At the derived from DFT (r2SCAN) level, pyrochlore WO3 shows a r2SCAN mean-field band gap underlying one-shot GW of 3.01 eV.
According to r2SCAN, RbBeSb [P-6m2, hexagonal] has a calculated minimum direct band gap of 1.26 eV.